Calculated properties

At the r2SCAN-D4/SMD//B3LYP-D4 with 12 explicit outer waters level, the aqueous equilibrium [CeF2(H2O)6]²⁺ ⇌ [CeF2(OH)(H2O)4]⁺ + H2O + H⁺ (remark: the same calculation in ωB97M-V/SMD missed its lab check; the method's mean absolute error on like measurements is 2.6 log units) shows a −log K_a at 25 °C of 0.9.

According to r2SCAN+rVV10//rev-vdW-DF2, the reaction CH3CH2OH* → CH3CHOH* + H* on Ru(0001) precovered with 11.8 F per nm² (1.02 nm² cell) (remark: not checked against measurements; includes a transfer of charge that depends on the cell, and is probably overstated) has a reaction energy at infinite separation of the adsorbed species of 0.61 eV.

According to collision-limit rate theory on PBE0-D3(BJ)//ωB97X-D3(BJ), the protolytic cleavage of a ligand from Al(CH3)2Cl by (CH3)3CNH2 yielding Al((CH3)3CNH)(CH3)2 and HCl in the gas phase (remark: the same calculation in ωB97M-V missed its lab check on rates; no saddle was found, and the real rate may be far lower) has a common logarithm of an upper bound on the second-order rate coefficient in cm³ molecule⁻¹ s⁻¹ at 100 °C in the infinite-pressure limit of -22.3, a common logarithm of an upper bound on the second-order rate coefficient in cm³ molecule⁻¹ s⁻¹ at 200 °C in the infinite-pressure limit of -20.0, a common logarithm of an upper bound on the second-order rate coefficient in cm³ molecule⁻¹ s⁻¹ at 300 °C in the infinite-pressure limit of -18.4 and a common logarithm of an upper bound on the second-order rate coefficient in cm³ molecule⁻¹ s⁻¹ at 400 °C in the infinite-pressure limit of -17.3.

At the r2SCAN ΔSCF on HSE06 geometries level, an O atom (bonded to 1 S at 1.61 Å and 2 Ga at 1.96 to 2.05 Å; bonded to the added S; 2.5 Å into the amorphous InGaZnO4 from the interface) at an O vacancy with added S (charge +6; 2.3 Å into the amorphous InGaZnO4 from the interface) in a stack of amorphous InGaZnO4 capped with amorphous Al2O3 (remark: atoms' shifts narrowly missed their lab check; one small model of the interface; includes a wider rearrangement of the stack; an unsure alignment; atoms move off their sites; the passivant doesn't stay bonded at the defect) shows an O 1s core-level shift (CLS) referenced to the same atom in the defect-free cell of 3.06 eV.

At the optB86b-vdW level, a bilayer of H-WSTe (S-W-Te from the bottom) on H-WSTe (Te-W-S from the bottom) in AbA AcA stacking (sites lettered from the bottom, anions in capitals) (remark: not checked against measurements; sensitive to the choice of valence shells) shows a ΔE relative to AbA BaB stacking of 71.16 meV per unit cell and a vertical separation between the closest atomic planes of neighboring layers of 3.584 Å.

According to rev-vdW-DF2//r2SCAN+rVV10, the reaction O-H* + SiH(NMe2)3 → O-SiH(NMe2)2* + HNMe2 (first ligand exchange) on wurtzite ZnO(10-10) with a hydroxylated surface: terminal OH 3.0 nm⁻², bridging OH 3.0 nm⁻², H2O 3.0 nm⁻² (1.34 nm² cell) (remark: not checked against measurements; the by-product is still bonded) has an energy of the adsorbed products relative to the separated reactants, before desorption of -0.28 eV and an energy cost of desorbing the gaseous product from the surface of 0.00 eV.

According to r²SCAN, an Al atom (bonded to 3 O at 1.79 to 1.91 Å and 2 Mo at 2.66 to 2.97 Å; 2.3 Å into the amorphous Al2O3 from the electrode's outer plane) in a stack of a-Al2O3 between molybdenum (110) contacts (remark: one small model of the interface; the stack has a lower, rebuilt form) has a topological (Bader) charge of Al in the ground state of 1.89 e and an increase in electron population on the core-hole atom from states within about 1 eV of the Fermi energy of 0.05.

According to HSE06 at r2SCAN's lattice, the Be_Ga–S_As complex in CuAu-type GaInAs2 (In and Ga in alternate (001) planes (the real alloy is mostly random), charge 0, Cs symmetry) has a Be–S bond length at the defect (64-site supercell, single k-point) of 2.321 Å.

At the r2SCAN+rVV10 level, the reaction Si-H* + Al(iBu)3 → Si-Al(iBu)2* + isobutane (ligand exchange on a hydrogen-ended surface) on (2×1) dimer reconstruction of silicon (100) bearing one chemisorbed hydrogen atom on each dimer atom (1.18 nm² cell) (remark: not checked against measurements) shows a reactant adsorption energy (negative if bound) of -0.86 eV, a net energy change from isolated reactants to isolated products of -0.99 eV, a reaction energy ΔE_r before product desorption, referenced to the separated reactants of -1.28 eV and a ΔE for desorption of the volatile product of 0.30 eV.

According to LDA on r2SCAN+rVV10 geometries, an unsupported 6-cation-layer HfO2 (100) slab cleaved from the antipolar Pbca phase (indexed on a 10.0 × 5.2 × 5.0 Å cell, with 1 HCl taken up on each face per 26 Å² cell) (remark: not checked against measurements; the bare film is only metastable) has a reaction energy per HCl taken up by the bare film (negative if exothermic) of -2.294 eV.

According to PBE0-D3(BJ)//ωB97X-D3(BJ), the ligand-exchange pathway from GeCl2(CH3)2 + Al(CH3)3 to GeCl(CH3)3 + Al(CH3)2Cl in the gas phase (remark: not checked against measurements) has an enthalpy of activation at 298 K (singlet pathway, from separated reactants) of 52.5 kJ/mol.

According to r²SCAN, interstitial Cu in cubic La2O3 (space group Ia-3) has a Q_Bader(Cu), q = +3 of 1.16 e, a Q_Bader(Cu), q = +2 of 0.91 e, a Q_Bader(Cu), q = +1 of 0.56 e and a Q_Bader(Cu), q = -1 of -0.38 e.